potassium aluminate [P63/mmc] by LDA -> calculated band gap 4.35 eV
SnGeSe4 [P2221], 4 + 4 superlattice by r2SCAN -> calculated band gap 1.85 eV
ScPd [Pm-3m] by HSE06 -> calculated band gap 0.00 eV; vs expt.: band gap = 0 eV (CsCl type, a metal, no gap)
SrSe2Te [P-421m] by PBEsol -> calculated band gap 0.92 eV
intermetallic Ir4CoPtNi2 [P-4m2], SL with (m, n) = (1, 1) by HSE06 -> calculated band gap 0.00 eV
α-cristobalite GeO2 [P41212] by DD-RSH-CAM -> calculated band gap 8.27 eV; vs expt.: GeO2 (rutile, P42/mnm): band gap = 4.68 eV
barium gold silicide (BaAuSi) [P-6m2] by HSE06 -> calculated band gap 0.00 eV
In4P2AsSb [I-4] by HSE06 -> calculated band gap 0.77 eV
TiCo2AsP [P3m1], SL with (m, n) = (1, 1) by mBEEF -> calculated band gap 0.00 eV
ZrPtSSe3 [Cm] by r2SCAN+D3(BJ) -> calculated band gap 0.64 eV
indium [R-3m] by r2SCAN -> calculated band gap 0.00 eV; vs expt.: In (I4/mmm): band gap = 0 eV (a metal, no gap)
CuAgO3 [C2], 1 + 1 superlattice by evGW0@r2SCAN -> calculated band gap 1.14 eV
Cs2AuCuTeSe [C2/m], SL with (m, n) = (2, 2) by HSE06 -> calculated band gap 2.45 eV
ZrTiGe2O8 [I-4m2], 1 + 1 superlattice by r2SCAN0 -> calculated band gap 5.59 eV
Ca2CdZnSe2S2 [Pmm2], SL with (m, n) = (1, 1) by PBEsol -> calculated band gap 1.58 eV
tantalum niobium sulfide (TaNbS4) [P3m1], SL with (m, n) = (2, 2) by MGGAC -> calculated band gap 0.00 eV